Simulation summary

DD-r²SCAN predicts that a titanium atom occupying a hafnium lattice site neighboring a hydrogen interstitial defect in o-hafnia (Pca2_1, #29) (ground-state structure at each charge state q) (remark: not checked against measurements) has a lowest principal value of the elastic dipole tensor for q = +1, EF = E_VBM (positive = expansive) of -11.2 eV, a second-largest principal value of the elastic dipole tensor Pij at q = +1 with the Fermi level at the valence band edge (positive sign for expansion) of -2.5 eV and a P1 in the +1 charge state for EF = Ev (elastic dipole principal values ordered P1 ≥ P2 ≥ P3, positive for dilatation of the crystal) of -1.6 eV.

DD-r²SCAN gives a cadmium atom occupying a gallium lattice site neighboring a beryllium interstitial defect in gallium nitride (GaN) (ground-state structure at each charge state q) (remark: not checked against measurements) a lowest principal value of the elastic dipole tensor for q = +1, EF = E_VBM (positive = expansive) of 16.2 eV, a second-largest principal value of the elastic dipole tensor Pij at q = +1 with the Fermi level at the valence band edge (positive sign for expansion) of 19.4 eV and a P1 in the +1 charge state for EF = Ev (elastic dipole principal values ordered P1 ≥ P2 ≥ P3, positive for dilatation of the crystal) of 19.9 eV.

r²SCAN gives a carbon atom occupying an aluminum lattice site neighboring an yttrium atom occupying an aluminum lattice site in α-aluminum oxide (R-3c, #167) (ground-state structure at each charge state q) (remark: not checked against measurements) a lowest principal value of the elastic dipole tensor for q = +1, EF = E_VBM (positive = expansive) of 15.8 eV, a second-largest principal value of the elastic dipole tensor Pij at q = +1 with the Fermi level at the valence band edge (positive sign for expansion) of 22.7 eV and a P1 in the +1 charge state for EF = Ev (elastic dipole principal values ordered P1 ≥ P2 ≥ P3, positive for dilatation of the crystal) of 34.4 eV.